Calculated properties

compound  symmetry  case  method  remark  electron affinity [eV]
KLiS  P4/nmm  (100) surface, 8.5 Å film  r2SCAN meta-GGA  -  1.16
Rb3Mn2Br7  I4/mmm  (100) surface, 7.9 Å film  HLE16  not the ground state  4.34
NiMgO₃(0001) surface  R-3, #148  4.5 Å thick layer  rVV10  -  3.10
In₅PAs₄(100) surface  Imm2, #44  4.3 Å thick layer  MS0  -  3.48
1T-hafnium disulfide  -  freestanding sheet, 2 monolayers  PBE0@PBE  -  4.44
ZnGeO3  Pnma  (100) surface, 10.1 Å film  vdW-DF-C09  -  4.84
SnCd₂SiP₄(100) surface  I-4, #82  14.4 Å thick layer  HISS  -  3.75
zinc metasilicate ilmenite(11-20) surface  -  7.1 Å thick layer  DFT-LDA  -  4.42
ScYCS(11-20) surface  R3m, #160  7.1 Å thick layer  EV93  -  2.17
boron monoselenide  Fmm2, #42  freestanding sheet, 4 monolayers  v2-sregTM  -  3.14
LaCa₂SbO₆(001) surface  P2₁/c, #14  4.1 Å thick layer  r²SCAN+D4  -  1.70
monoclinic GeO2  P21/c  (001) surface, 4.4 Å film  HISS  -  4.45
Zn₂Cd₃S₂Te₃(11-20) surface  R3m, #160  8.5 Å thick layer  HSE12s  -  3.62
CdSn4Te5  I4  (110) surface, 7.0 Å film  r2SCAN meta-GGA  -  3.79
BiCaS₂Cl(100) surface  C2/m, #12  13.2 Å thick layer  HSE06 hybrid DFT  -  3.89
LuTeH(11-20) surface  P-6m2, #187  9.6 Å thick layer  r2SCAN meta-GGA  -  3.26